First-principles data

compound & system & theory & remark & classical capture barrier from the configuration-coordinate curves (electron capture at charge 0) [eV] \\
\hline
diamond-cubic Ge & manganese on a lattice site, net spin 3 μB at charge 0 and 4 μB at charge -1 & r²SCAN & may be a broken-symmetry spin state; depends on the cell's size; the carrier changes its orbital on the way; from an extrapolated curve; such barriers missed their lab check, and real ones can be far lower & 0.37 \\